Calculated properties

ZrTi2Pt3Si3 [P3m1, trigonal] was studied in HSE06, where its volume equals 17.4 Å³/atom.

Within HSE06, NbCo2Cu [Fm-3m] is found to have a volume of 12.1 Å³/atom.